First-principles data

Within r2SCAN+rVV10, W6/Ru(0001) (most stable flat-lying geometry) (remark: the program warned about an electronic state) is found to have a r_min(W-W) within the cluster of 2.49 angstrom, a shortest distance to a surface Ru atom of 2.40 angstrom, a sum of the Bader charges of the cluster atoms of 1.76 e, a cluster-projected net spin moment, Hirshfeld scheme of 1.0 μB and an adhesion energy relative to the free cluster frozen in its supported geometry (positive = bound) of 24.94 eV.